When aqueous Si-O scission with H2F3⁻ as the etching species (SiF3-OSi(OH)3 cluster for SiO2) (with 3 extra explicit water molecules and 1 M etchant, via an associative route) is calculated with ωB97M-V/SMD//B3LYP-D4 (remark: this method missed its lab check), the electronic energy of INT3 (adduct) relative to the separated reactants is -129.1 kJ mol⁻¹, the electronic energy of the fourth transition state relative to the separated reactants (Si-O breaks and H transfer) is -114.0 kJ/mol and the electronic energy change from the isolated reactants to the product complex is -155.1 kJ mol⁻¹.
We ran PBE0-D3(BJ)//ωB97X-D3(BJ) on the gas-phase ion-pair formation e⁻ + PdBr2 → PdBr⁺ + Br⁻ + e⁻ (remark: not checked against measurements) and found that its thermodynamic energy threshold E_thr at 0 K is 7.81 eV.